First-principles data

## Si(111), with one OH on each top Si atom, recoil ejection of Si(OH) from the surface, kick along the outward normal to the group Si(OH) as a whole, which has 3 Si-Si bonds to the surface and whose Si lies 2.15 Å below the highest atom, 1.15 nm² cell at 0 K, one trajectory after a recoil of 7.871 eV
r²SCAN molecular dynamics results
net restoring force F acting on the recoiling Si(OH) at 113.8 fs: 0.22 eV/Å